Simulation summary

1. F diffusing outward at the Ni-terminated δ-phase Ni2Si(100) surface, lattice parameters ordered b < a < c, 1.9 atoms nm⁻² F, F moving from its lowest-energy site at 0–2.15 Å depth up to its lowest-energy site on the surface: RPBE + harmonic transition-state theory on rescaled rev-vdW-DF2 geometries and vibrations (remark: not checked against measurements; rough, as the saddle is mainly a motion of other atoms; the saddle leads to a state with a displaced host atom) decadic logarithm of the 200 °C rate coefficient in s⁻¹ 9.9, decadic logarithm of the 300 °C rate coefficient in s⁻¹ 10.4, decadic logarithm of the 400 °C rate coefficient in s⁻¹ 10.8
2. Ga2O3 in non-crystalline form, reaction Ga-O + H2S → Ga-SH + H-O of one molecule with one Ga-O bond, for one representative 2.01 Å Ga–O bond, attacked Ga coordinated by 6 O, leaving O by 3 Ga, at 107° and 131° to the breaking bond: transition-state theory on r2SCAN+rVV10 (remark: not checked against measurements; a learned potential made the glass; other bonds change too; may be several orders of magnitude too high; the search is unsure in glasses with a metal; no tunnelling or back reaction) log₁₀ of the elementary-step rate constant in s⁻¹ once the molecule has reached the bond, at 25 °C 9.1, log10 of the number of reactions per bond per second at 25 °C when equilibrated with the gas at 1 bar -41.9
3. TiSi2O6 in non-crystalline form, reaction Si-O + NH3 → Si-NH2 + H-O of one molecule with one Si-O bond, one reaction site chosen for a low transition state: 1.64 Å bond, attacked Si 4-fold coordinated by O, leaving O linked to 1 Si and 1 Ti at 140° from the bond: transition-state theory on r2SCAN+rVV10 (remark: not checked against measurements; a learned potential made the glass; other bonds change too; may be several orders of magnitude too high; the search is unsure in glasses with a metal; includes the molecule's move from another atom, where it may react more easily; rough, as the saddle's unstable mode wasn't resolved; no tunnelling or back reaction) log₁₀ of the elementary-step rate constant in s⁻¹ once the molecule has reached the bond, at 25 °C -5.5
4. outward diffusion of C at the Al-terminated γ-TiAl(110) surface, indices of the four-atom cell, 1.5 C atoms/nm², from its most stable site up to 2.15 Å deep to that on the surface: r2SCAN+rVV10 + harmonic transition-state theory on rescaled rev-vdW-DF2 geometries and vibrations (remark: not checked against measurements; the slab may have a lower magnetic state) decadic logarithm of the 200 °C rate coefficient in s⁻¹ -12.3, decadic logarithm of the 300 °C rate coefficient in s⁻¹ -7.9, decadic logarithm of the 400 °C rate coefficient in s⁻¹ -4.7
5. F migration toward the Al/Rh-terminated (110) face of RhAl from just beneath it, the most weakly bound atom of an adsorbed layer of 10.6 F atoms/nm² (8 per cell), with the others left on the surface, from its most stable site 2.15 to 4.3 Å deep to that on the surface: RPBE + harmonic transition-state theory on rescaled rev-vdW-DF2 geometries and vibrations (remark: not checked against measurements; the layer reconstructs the surface, and other reconstructions may be lower; metastable, as a structure with a displaced host atom lies over 1 eV lower) decadic logarithm of the 200 °C rate coefficient in s⁻¹ 10.9, decadic logarithm of the 300 °C rate coefficient in s⁻¹ 11.2, decadic logarithm of the 400 °C rate coefficient in s⁻¹ 11.4
6. inward O transport at the tetragonal MoSi2(110) surface terminated by both Mo and Si, O areal density 1.9 nm⁻², initial state: most stable surface site, final state: most stable subsurface site no deeper than 2.15 Å: rev-vdW-DF2 + harmonic transition-state theory (remark: not checked against measurements) decadic logarithm of the 200 °C rate coefficient in s⁻¹ -9.9, decadic logarithm of the 300 °C rate coefficient in s⁻¹ -5.9, decadic logarithm of the 400 °C rate coefficient in s⁻¹ -3.1
7. diffusion of F toward the bulk at the stepped Ir(211) surface, weakest-bound of 7 F adatoms per supercell (9.6 atoms/nm²), from its preferred subsurface site in the top 2.15 Å to its preferred site 2.15 to 4.3 Å below the surface, others still adsorbed: rev-vdW-DF2 + harmonic transition-state theory (remark: not checked against measurements; metastable, as a structure with a displaced host atom lies over 1 eV lower; a lower minimum on the outer side makes the barrier from there higher; the saddle leads to a state with a displaced host atom) decadic logarithm of the 200 °C rate coefficient in s⁻¹ 3.8, decadic logarithm of the 300 °C rate coefficient in s⁻¹ 5.4, decadic logarithm of the 400 °C rate coefficient in s⁻¹ 6.6
8. inward fluorine diffusion at NiAl(100) (Al-terminated), 1.5 F nm⁻², initial state: lowest-energy site ≤ 2.15 Å deep, final state: lowest-energy site 2.15–4.3 Å deep: BEEF-vdW + harmonic transition-state theory on rescaled rev-vdW-DF2 geometries and vibrations (remark: not checked against measurements) decadic logarithm of the 200 °C rate coefficient in s⁻¹ 1.5, decadic logarithm of the 300 °C rate coefficient in s⁻¹ 3.4, decadic logarithm of the 400 °C rate coefficient in s⁻¹ 4.8
9. near-surface Cl out-diffusion in Ti(0001), 1.9 Cl atoms/nm², from the most stable subsurface site within 2.15 Å of the surface to the most stable surface site: rev-vdW-DF2 + harmonic transition-state theory (remark: not checked against measurements; magnetic, but relaxed without spin) decadic logarithm of the 200 °C rate coefficient in s⁻¹ 11.5, decadic logarithm of the 300 °C rate coefficient in s⁻¹ 11.8, decadic logarithm of the 400 °C rate coefficient in s⁻¹ 12.0
10. O in-diffusion at Al/Ru-terminated RuAl(110), weakest-bound of 4 O adatoms per supercell (5.3 atoms/nm²), from its preferred subsurface site in the top 2.15 Å to its preferred site 2.15 to 4.3 Å below the surface, others still adsorbed: rev-vdW-DF2 + harmonic transition-state theory (remark: not checked against measurements) decadic logarithm of the 200 °C rate coefficient in s⁻¹ -5.7, decadic logarithm of the 300 °C rate coefficient in s⁻¹ -2.5, decadic logarithm of the 400 °C rate coefficient in s⁻¹ -0.2
11. diffusion of N toward the bulk at the stepped Mo(321) surface, θ_N = 10.8 nm⁻² (6 atoms/cell), least-bound adatom, IS: lowest on-surface minimum, FS: lowest subsurface minimum at depth ≤ 2.15 Å, rest of the adlayer still adsorbed: rev-vdW-DF2 + harmonic transition-state theory (remark: not checked against measurements; a whole plane shifted sideways, so it may depend on the slab's size) decadic logarithm of the 200 °C rate coefficient in s⁻¹ -7.8, decadic logarithm of the 300 °C rate coefficient in s⁻¹ -4.1, decadic logarithm of the 400 °C rate coefficient in s⁻¹ -1.6
12. outward diffusion of C at the Si-terminated MnP-type RhSi(011) surface, axes b < a < c, 1.3 C atoms/nm², from its most stable site up to 2.15 Å deep to that on the surface: RPBE + harmonic transition-state theory on rescaled rev-vdW-DF2 geometries and vibrations (remark: not checked against measurements; a lower route may have been missed) decadic logarithm of the 200 °C rate coefficient in s⁻¹ 7.4, decadic logarithm of the 300 °C rate coefficient in s⁻¹ 8.4, decadic logarithm of the 400 °C rate coefficient in s⁻¹ 9.2
13. inward diffusion of B at the ferromagnetic Ni(111) surface, 2.1 B atoms/nm², from its most stable site up to 2.15 Å deep to that 2.15 to 4.3 Å deep: rev-vdW-DF2 + harmonic transition-state theory (remark: not checked against measurements) decadic logarithm of the 200 °C rate coefficient in s⁻¹ -5.2, decadic logarithm of the 300 °C rate coefficient in s⁻¹ -2.0, decadic logarithm of the 400 °C rate coefficient in s⁻¹ 0.3
14. inward oxygen diffusion at NbSi2(10-12) (Si-terminated), O areal density 1.0 nm⁻², initial state: most stable surface site, final state: most stable subsurface site no deeper than 2.15 Å: r2SCAN+rVV10 + harmonic transition-state theory on rescaled rev-vdW-DF2 geometries and vibrations (remark: not checked against measurements; the saddle leads to a state with a displaced host atom) decadic logarithm of the 200 °C rate coefficient in s⁻¹ -11.7, decadic logarithm of the 300 °C rate coefficient in s⁻¹ -7.4, decadic logarithm of the 400 °C rate coefficient in s⁻¹ -4.4
15. outward diffusive transport of hydrogen at the stepped (211)-oriented Rh surface, 1.4 at./nm² of H, subsurface-to-surface migration between the most stable sites, starting depth up to 2.15 Å, not corrected for tunneling: BEEF-vdW + harmonic transition-state theory on rescaled rev-vdW-DF2 geometries and vibrations (remark: the same calculation in rev-vdW-DF2 missed its lab check) decadic logarithm of the 200 °C rate coefficient in s⁻¹ 11.6, decadic logarithm of the 300 °C rate coefficient in s⁻¹ 11.8, decadic logarithm of the 400 °C rate coefficient in s⁻¹ 12.0
16. H migration toward the Si/Ti-terminated (0001) face of Ti5Si3 from just beneath it, from the most stable absorbed state of H at depth 2.15–4.3 Å to that at depth ≤ 2.15 Å, at 2.1 atoms/nm², tunneling ignored: rev-vdW-DF2 + harmonic transition-state theory (remark: not checked against measurements) decadic logarithm of the 200 °C rate coefficient in s⁻¹ 7.9, decadic logarithm of the 300 °C rate coefficient in s⁻¹ 8.8, decadic logarithm of the 400 °C rate coefficient in s⁻¹ 9.4